Calculations on an O atom (bonded to 2 Ga and 1 Zn; 2.90 Å from the defect) at an O vacancy holding two H (charge 0; as two H on metals; the missing O was bonded to 2 Ga and 1 Zn; nearest metals Zn at 1.7 Å, Ga at 2.0 Å, Ga at 2.7 Å, Zn at 2.8 Å and Zn at 3.5 Å) in reduced-density amorphous InGaZnO4 (ρ = 5.24 g cm⁻³) with LAK on r²SCAN geometries (remark: such values missed their lab check; a learned potential made the glass; includes a lasting rearrangement of the glass) yield a C_Q(¹⁷O) of -4.70 MHz.
Calculations on an O atom (bonded to 4 In; 3.59 Å from the defect) at an O vacancy (charge +2; the missing O was bonded to 3 In; nearest metals In at 2.6 Å, In at 2.6 Å, In at 2.7 Å, In at 3.1 Å and In at 3.5 Å) in non-crystalline In–Ga–Zn oxide with [In]:[Ga]:[Zn] = 3:1:1 with LAK on r²SCAN geometries (remark: such values missed their lab check; a learned potential made the glass) yield a C_Q(¹⁷O) of -2.10 MHz.
Calculations on the gas-phase dissociation In(vinyl)3⁻ → In(vinyl)2 + C2H3⁻ with ωB97M-V//ωB97X-D3(BJ) (remark: not checked against measurements) yield a ΔE_diss(0 K) of 2.94 eV.
Calculations on an ordered monolayer of the thiol C11H24OS (R-SH → RS* + H*, R = 11-hydroxyundecyl, H* on a surface anion) on bare monoclinic HfO2(001) substrate (Γ = 3.79 molecules nm⁻², 1/cell) with rev-vdW-DF2 (remark: this kind of calculation missed its lab check; such changes were mostly too negative) yield a vacuum level shift ΔE_vac on coating, excluding band bending of -1.00 eV.
Calculations on fcc-Rh(110) with post-deposition-annealed O, 16.3 atoms/nm² placed at random (2-sample average, 123 Å² lateral cell) with PBEsol + Boltzmann transport (remark: the same calculation in r2SCAN missed its lab check; a lower electronic state was found but not used) yield a surface diffuseness 1 − p (0 = fully specular) of 0.892, a direction-averaged (ρ − ρ_bulk)·d per surface of a thick film of 5.35 μΩ cm nm, a surface-scattering contribution to the resistivity–thickness product per surface, thick-film limit, current along [1-10] of 4.22 μΩ cm nm and a surface-scattering contribution to the resistivity–thickness product per surface, thick-film limit, current along [001] of 6.47 μΩ cm nm.
Calculations on an isolated neutral Zn–Xe atom pair (ΔE = E_pair − ΣE_atom, lowest electronic state identified) with scalar-relativistic LDA (remark: not checked against measurements) yield an interaction energy at a separation of 1.3 Å of 49.35 eV, an interaction energy at a separation of 1.4 Å of 33.66 eV, an interaction energy at a separation of 1.5 Å of 23.18 eV, an interaction energy at a separation of 1.6 Å of 16.10 eV, an interaction energy at a separation of 1.8 Å of 7.954 eV and an interaction energy at a separation of 2 Å of 4.067 eV.
With one-shot HSE06 on r²SCAN+rVV10 orbitals and geometries, we obtain for a wurtzite ZnO (10-10) slab model (space group P63mc, 6 cation layers, no substrate) (uncovered surfaces) (remark: not checked against measurements) a surface energy (mean of both faces) of 1.01 J/m^2 and a total energy minus that of bulk wurtzite (B4, P63mc) of 176.3 meV per cation.
With r²SCAN+rVV10, we obtain for a parallel bilayer of CdBr2 on InSe with its upper layer shifted 5/12 of the cell's long diagonal from AbbA AbC stacking (sites lettered from the bottom, anions in capitals, strained to a common lattice, AbbA BcA is at 1/3) (remark: not checked against measurements) an interlayer sliding energy relative to the AbbA BcA registry of 8.65 meV per unit cell, a vdW gap d_vdW (atomic plane to atomic plane) of 3.257 Å and a potential step (top vacuum minus bottom vacuum) of 65.7 mV.
Calculations on H_{i} in Si (charge 0, spin 1/2, about D3d symmetry, nucleus: Si with 4 Si at 2.35 to 2.36 Å, 5.69 Å from the atom with the most spin, mean of 6 alike) with hybrid DFT (HSE06) (remark: this charge is never the stable one; probably depends on the cell's size; the isotropic part lacks core polarization) yield a Fermi-contact hyperfine coupling a for silicon-29 of -26.4 MHz and an anisotropic ²⁹Si hyperfine constant b (A∥ = a + 2b) of -0.88 MHz.
Calculations on the aqueous cleavage of the P-O bond of PH(O)(OCH2CH3)-OCH2CH3 by acid hydrolysis with H3O⁺ (3 further explicit waters, etchant at 1 mol/L, associative path) with PBE0-D3(BJ)/SMD//B3LYP-D4 (remark: this method missed its lab check; a lower path may exist; probably too high, as the hydronium must stay beside the bond) yield an overall free-energy barrier ΔG‡ (25 °C, largest climb from the reactants or any earlier minimum) of 124.1 kJ/mol and a log10 of the Eyring rate constant per bond (s⁻¹) at 25 °C and 1 M etchant of -9.0.
Calculations on the O_{C}–V_{Si} center in 3C-SiC (3C polytype, charge +1, spin 3/2, about C3v symmetry, nucleus: Si with 4 C at 1.88 to 1.89 Å, 4.61 Å from the atom with the most spin, mean of 6 alike) with hybrid DFT (HSE06) (remark: a state with opposed spins is lower; not HSE06's ground state; the isotropic part lacks core polarization) yield a Fermi-contact hyperfine coupling a for silicon-29 of -2.17 MHz and an anisotropic ²⁹Si hyperfine constant b (A∥ = a + 2b) of -0.44 MHz.
Calculations on BCl3 on Ir(111) bearing a (2×2) quarter layer of O at fcc sites (molecularly adsorbed at 0.98 per nm²) with r²SCAN+rVV10 (remark: not checked against measurements; partly dissociated, with a bond stretched by over 18%; a bond of the surface opens) yield an energy of adsorption, negative when adsorption is favorable of -2.20 eV.
Calculations on free-OH-terminated a-SiO2 with 5.5 HF/nm² adsorbed (rearranged structure) (periodic surface cell, 1.45 nm² in area) with RPBE//r²SCAN+rVV10 (remark: a rebuilt layer, which a real surface needn't reach; one patch of a glass that a learned potential made) yield an E_vac(modified) − E_vac(unmodified), each relative to the potential deep in the slab of 0.18 eV.
With LC-ωPBE-D3(BJ)/SMD//B3LYP-D4, we obtain for aqueous-phase Si–O bond scission by HF + H3O⁺ in the SiO2 model cluster SiF3-OSi(OH)F2 (associative mechanism, 3 additional explicit waters, preformed etchant complex at 1 mol/L) (remark: this method missed its lab check) a relative free energy of the product complex (PC) at 25 °C, with the sum of the isolated reactants set to zero of 36.7 kJ/mol.
Calculations on the second intermediate in the aqueous cleavage of the Si-N bond of Si(NHSiH3)2F-NHSiH3 (a cluster model of silicon nitride) by NH2OH (by its O) (3 further explicit waters, etchant at 1 mol/L, associative path; at this point: adduct) with B3LYP-D4/C-PCM yield a distance between the central Si and the leaving N of 1.724 Å, a Si–O distance to the incoming group of 1.778 Å and a new bond–leaving group bond angle of 96 degrees.
Calculations on Ca_{Al} in sapphire (Al2O3) (μ_tot(q = +1) = 2 μB, μ_tot(q = 0) = 1 μB) with hybrid DFT (HSE06) (remark: from an extrapolated curve; such values missed their lab check) yield a Franck–Condon shift dFC in charge state +1, from the geometry of charge state 0 of 1.12 eV and a Huang–Rhys factor in charge state +1, starting from the geometry of charge state 0 of 17.